Calculated properties

| Compound | Space group | Case | Functional | Remark | Result |
|---|---|---|---|---|---|
| TiRuNiAl | P4mm | (110) surface, 6.4 Å film | PET-OMat-S (machine-learned potential) | - | specific surface energy 1.92 J/m2 |
| Cs2TiBrI4Cl | Cm | - | DFT-LDA | - | cell volume per atom 35.2 Å³ per atom |
| Li2TaNbO6 | R3 | - | SCAN | doubtful: it includes the strain energy of another functional's geometry | ΔH$_f$ -2.94 eV atom⁻¹ |
| Hf$_2$CN(11$\bar{2}$0) | R$\bar{3}$m, No. 166 | 9.7 Å thick film | r2SCAN meta-GGA | doubtful: it includes the strain energy of another functional's geometry | specific surface energy 3.55 J/m2 |
| NiMnO$_2$ | P4/mmm, No. 123 | - | GGA-PBE | not the ground state | cell volume per atom 10.0 Å³ per atom |
| Pt$_2$MoSi$_3$ | Pmc2$_1$, No. 26 | $\mathrm{Ge_{Si}}$ defect (next to 2 Mo, 4 Pt and 2 Si), 1 out of 12 | GGA-PBE | - | DOS within ~0.4 eV of E$_F$ 0.216 states/eV per atom |
| antifluorite K2PtCl6 | Fm-3m | (111) surface, 17.3 Å film | GGA-PBEsol | doubtful: it includes the strain energy of another functional's geometry | specific surface energy 0.08 J/m2 |
| titanium dioxide (TiO$_2$) | Cmmm, No. 65 | (110) biaxial strain, ε$_∥$ = +3% | DFT-LDA | - | lattice parameter a 6.350 angstrom; unit cell dimension b 6.634 angstrom; cell parameter along the c axis 3.011 angstrom |
| HgCdSTe | Pmm2, No. 25 | - | PW91 | - | ΔH$_f$ -0.37 eV atom⁻¹ |
| YNbO4 | P2/c | (001) surface, 5.3 Å film | GGA-PBE | - | IP 7.25 eV |
| PdTa$_2$S$_6$ | C2/m, No. 12 | $\mathrm{Vac_{S}}$ (q = 0) defect (site 1 of 3), 27-atom cell, μ$_i$ = μ$_i$(pure element) | rev-vdW-DF2 | - | E$_{form}$ 2.08 eV |
| ErCsS$_4$ | P4/nbm, No. 125 | - | HSE06+D3(BJ)-ATM | not the ground state | magnetization M 0.50 μ_B/atom |
| magnesium silicon nitride (MgSiN$_2$) | P3m1, No. 156 | (11$\bar{2}$0) surface, 9.3 Å thick film | LAK | - | IP 4.95 eV |
| Si3C2Ge | P21 | P substituting for Ge, 1 in 4 | DFT-LDA | doubtful: it includes the strain energy of another functional's geometry | substitution energy E$_{sub}$ -0.61 eV |
| SiGe5C6 | P31m | - | GGA-PBEsol | - | calculated largest gap near E$_F$ 0.538 eV; calculated energy separation between the highest filled and lowest empty states 0.538 eV |
| indium fluoride (InF$_3$) | R$\bar{3}$c, No. 167 | (11$\bar{2}$0) surface, 5.4 Å thick film | GGA-PBEsol | - | IP 9.67 eV |